[hybrid DFT (HSE06)] Mg2CdTeO6 (R3): computed least direct gap = 4.01 eV, density = 5.58 g/cm³, energy above competing phases = 28 meV/atom
[hybrid DFT (HSE06)] La6BO6N3 (#63): computed least direct gap = 2.02 eV
[hybrid DFT (HSE06)] RbC4O4N3H2 (#2): computed least direct gap = 2.94 eV
[hybrid DFT (HSE06)] GaZn2O2N (#36): computed least direct gap = 2.39 eV, computed band gap with spin-orbit coupling = 2.39 eV